* gaseous InH2Et, name: ethyldihydridoindium: binary-encounter-Bethe (BEB) theory on G0W0 levels//ωB97X-D3(BJ) (remark: not checked against measurements) electron-impact total ionization cross section (TICS) at 70 eV 11.5 Å², electron-impact total ionization cross section (TICS) at 100 eV 11.2 Å², electron-impact total ionization cross section (TICS) at 200 eV 8.94 Å², electron-impact total ionization cross section (TICS) at 500 eV 5.35 Å², electron-impact total ionization cross section (TICS) at 1000 eV 3.29 Å²